Simulation summary

With r²SCAN, we obtain for YCuSn2 (Cmcm) a ρ of 7.11 g/cm³, a formation energy ΔE_cp relative to the most competing phases of 116 meV/atom, an atomization energy per atom of 4.03 eV atom⁻¹ and a DOS(E_F) of 0.31 per eV per atom.
With r2SCAN+rVV10, we obtain for CeThN2 (R-3m) a heat of formation of -1.8 eV atom⁻¹.
Calculations on Sc5S7 (C2/m) with GGA-PBEsol yield a V/N of 19 Å³ per atom.
With derived from HSE06, and from the study of self-trapping (r2SCAN, with the carrier's self-interaction removed), with any spin-orbit correction, we obtain for trizinc divanadate (Cmce) a calculated energy gap, corrected for any spin-orbit coupling, minus the depth of the self-trapped electron state below the CBM of 3.00 eV.